First-principles data

r2SCAN + T-matrix and Boltzmann transport predicts that substitutional F on the C site in 4H-silicon carbide (4H, C(h) site, q = -1, F off-center, no phonon–carrier scattering, orientational average) (remark: this method missed its lab check on dopants that give free carriers; the defect's scattering is probably a little low; rough, as it's largely extrapolated to long waves) has a lattice thermal conductivity at 300 K (1e21 defects/cm³) of 65.9 W/(m K).